MnNiTe (R3m) by GGA-PBEsol => density 7.822 g/cm³, mean distance to the nearest neighbour 2.543 Å, lattice constant a 4.157 Å, lattice constant c 10.27 Å, mean distance from the Ni site to its 8 nearest neighbours 2.553 Å
CdPt4PdSb (P4/mmm) by r²SCAN => density 15.26 g/cm³, mean distance to the nearest neighbour 2.713 Å, lattice constant a 3.982 Å, lattice constant c 7.695 Å, mean distance from the Cd site to its 12 nearest neighbours 2.851 Å
FeNb$_{2}$S$_{6}$ (Cc) by r2SCAN+D3(BJ) => density 4.356 g/cm³, mean distance to the nearest neighbour 2.364 Å, lattice constant a 12.22 Å, lattice constant b 9.701 Å, lattice constant c 5.663 Å, β of the conventional cell 99.71 °
Mg$_{8}$TiSi$_{3}$O$_{16}$ (Pm) by r²SCAN => density 3.291 g/cm³, mean distance to the nearest neighbour 1.784 Å, lattice constant a 4.815 Å, lattice constant b 5.982 Å, lattice constant c 10.21 Å, β of the conventional cell 90.02 °
Cs$_{2}$ScI$_{5}$ (P4/mmm) by HSE06 => density 3.791 g/cm³, mean distance to the nearest neighbour 3.196 Å, lattice constant a 8.464 Å, lattice constant c 5.780 Å, mean distance from the I site to its first shell of neighbours 2.877 Å
BeZnPb$_{2}$As$_{4}$ (I$\bar{4}$2m) by r²SCAN => density 6.529 g/cm³, mean distance to the nearest neighbour 2.418 Å, lattice constant a 5.899 Å, lattice constant c 11.53 Å, mean distance from the Pb site to its 4 nearest neighbours 2.705 Å
HgHO (C2/m) by rev-vdW-DF2 => density 6.980 g/cm³, mean distance to the nearest neighbour 1.659 Å, lattice constant a 6.086 Å, lattice constant b 4.001 Å, lattice constant c 8.597 Å, β of the conventional cell 98.46 °
CrPd$_{2}$Ag$_{6}$ (C2/m) by GGA-PBEsol => density 10.59 g/cm³, mean distance to the nearest neighbour 2.778 Å, lattice constant a 12.19 Å, lattice constant b 3.936 Å, lattice constant c 6.292 Å, β of the conventional cell 108.7 °
V3Ge (Cmcm) by r²SCAN => density 7.019 g/cm³, mean distance to the nearest neighbour 2.519 Å, lattice constant a 5.648 Å, lattice constant b 8.802 Å, lattice constant c 4.291 Å, mean distance from the Ge site to its 14 nearest neighbours 2.801 Å
Ta$_{5}$Co$_{4}$Mo (P4/mmm) by r²SCAN => density 14.14 g/cm³, mean distance to the nearest neighbour 2.657 Å, lattice constant a 3.176 Å, lattice constant c 14.39 Å, mean distance from the Co site to its 8 nearest neighbours 2.652 Å
Fe$_{4}$PtPd$_{3}$ (P4/mmm) by r²SCAN => density 11.14 g/cm³, mean distance to the nearest neighbour 2.674 Å, lattice constant a 2.716 Å, lattice constant c 14.91 Å, mean distance from the Pt site to its 12 nearest neighbours 2.690 Å
Pd$_{5}$AuP (P4/mmm) by r²SCAN => density 11.73 g/cm³, mean distance to the nearest neighbour 2.515 Å, lattice constant a 3.936 Å, lattice constant c 6.946 Å, mean distance from the P site to its 8 nearest neighbours 2.407 Å
CuNiCl$_{3}$I (P1) by GGA-PBEsol (remark: not the ground state) => density 3.736 g/cm³, mean distance to the nearest neighbour 2.233 Å, lattice constant a 5.485 Å, lattice constant b 5.662 Å, lattice constant c 6.264 Å, mean distance from the Ni site to its 3 nearest neighbours 2.172 Å
Ba$_{2}$PbAl (R3m) by r²SCAN => density 4.671 g/cm³, mean distance to the nearest neighbour 3.149 Å, lattice constant a 4.716 Å, lattice constant c 28.18 Å, mean distance from the Pb site to its 3 nearest neighbours 2.855 Å
LuScGe2O7 (C2) by r²SCAN => density 5.536 g/cm³, mean distance to the nearest neighbour 1.824 Å, lattice constant a 6.749 Å, lattice constant b 8.828 Å, lattice constant c 4.911 Å, β of the conventional cell 101.9 °
CdGeN$_{2}$ (R$\bar{3}$m) by r²SCAN => density 5.392 g/cm³, mean distance to the nearest neighbour 1.869 Å, lattice constant a 3.660 Å, lattice constant c 16.97 Å, mean distance from the Cd site to its 6 nearest neighbours 2.399 Å
Sc$_{3}$Fe$_{2}$Cu$_{6}$Ni (R$\bar{3}$m) by GGA-PBEsol => density 6.953 g/cm³, mean distance to the nearest neighbour 2.511 Å, lattice constant a 4.816 Å, lattice constant c 24.49 Å, mean distance from the Cu site to its 7 nearest neighbours 2.435 Å
Zn$_{2}$GePbP$_{4}$ (I$\bar{4}$) by r²SCAN => density 5.089 g/cm³, mean distance to the nearest neighbour 2.385 Å, lattice constant a 5.585 Å, lattice constant c 11.18 Å, mean distance from the Pb site to its 4 nearest neighbours 2.594 Å
ordered ScTe$_{0.5}$S$_{0.5}$ (R$\bar{3}$m) by GGA-PBEsol => density 5.063 g/cm³, mean distance to the nearest neighbour 2.650 Å, lattice constant a 3.820 Å, lattice constant c 19.43 Å, mean distance from the Sc site to its 3 nearest neighbours 2.549 Å
FeCo$_{7}$ (Fm$\bar{3}$m), (001) in-plane biaxial strain of +1% by GGA-PBEsol => density 9.202 g/cm³, mean distance to the nearest neighbour 2.454 Å, shortest distance from Fe to its first shell of neighbours 2.454 Å, longest distance from Fe to its first shell of neighbours 2.481 Å, strain normal to the (001) plane -1.241 %
Ga4Al3InAs6Bi2 (Cm) by HSE06 => density 5.415 g/cm³, mean distance to the nearest neighbour 2.524 Å, lattice constant a 14.44 Å, lattice constant b 8.349 Å, lattice constant c 8.346 Å, β of the conventional cell 125.1 °
MgZn$_{4}$Se$_{4}$Te (R3m) by r²SCAN => density 4.923 g/cm³, mean distance to the nearest neighbour 2.488 Å, lattice constant a 4.098 Å, lattice constant c 50.74 Å, mean distance from the Mg site to its 4 nearest neighbours 2.649 Å
NbWMoSe$_{6}$ (P3m1) by r2SCAN+rVV10 => density 7.417 g/cm³, mean distance to the nearest neighbour 2.552 Å, lattice constant a 3.359 Å, lattice constant c 19.40 Å, mean distance from the Se site to its 3 nearest neighbours 2.553 Å
HfTi$_{2}$SSe$_{5}$ (P3m1) by r2SCAN+D3(BJ) => density 5.755 g/cm³, mean distance to the nearest neighbour 2.559 Å, lattice constant a 3.595 Å, lattice constant c 18.08 Å, mean distance from the Ti site to its 6 nearest neighbours 2.536 Å